Calculated properties

* gaseous Mn(SiH3)(CO)5, name: pentacarbonyl(silyl)manganese: binary-encounter-Bethe (BEB) theory on G0W0 levels//ωB97X-D3(BJ) (remark: not checked against measurements) total electron ionization cross section at 10 eV 0.248 Å², total electron ionization cross section at 12 eV 0.895 Å², total electron ionization cross section at 15 eV 2.40 Å², total electron ionization cross section at 20 eV 6.42 Å², total electron ionization cross section at 30 eV 13.7 Å², total electron ionization cross section at 50 eV 20.2 Å²